Calculations on SrCaHgPb (space group F-43m) with r2SCAN shifted to the HSE06 gap yield a zero-frequency electronic refractive index of 8.58, a high-frequency dielectric constant of 73.6, a refractive index n (λ = 589 nm) of 1.42, a threshold energy for direct absorption of 1 per micrometer of 0.37 eV, a calculated blueshift of the absorption onset from the bandgap of 0.04 eV and a threshold energy for direct absorption of 10 per micrometer of 0.48 eV.
With r²SCAN, we obtain for Li2BaNpF8 (space group C2) an E_hull of 22 meV/atom, a cohesive energy of 5.16 eV per atom, a volumetric mass density of 5.32 g cm⁻³ and an E_form (SOC) of -3.775 eV per atom.
Calculations on Fe3Sn (space group Pm-3m) with r²SCAN yield an ε_2 at 3 eV excluding the intraband (Drude) term of 9.7 and an ε_2 at 5 eV excluding the intraband (Drude) term of 6.4.
Calculations on Fe2TiO5 (space group Cmcm) with GW (G₀W₀@r2SCAN) yield a calculated energy gap of 2.85 eV. As measured, Fe2TiO5 (Cmcm) has a band gap of 2.1 eV.